{"compound": "hexagonal La2O3", "space_group": "P-3m1", "system": "Ni on La's site, charge +1, spin 2, about Cs symmetry, nucleus: La with 7 O at 2.37 to 2.76 Å, 3.93 Å from the atom with the most spin, mean of 2 alike", "method": "DD-PBE0 on HSE06 geometries", "remark": "hardly checked against measurements for such a metal; a lower, rearranged state exists; the isotropic part lacks core polarization", "A_iso(¹³⁹La) [MHz]": 3.91, "anisotropic HF constant b of ¹³⁹La (defined by A∥ = a + 2b) [MHz]": 1.05}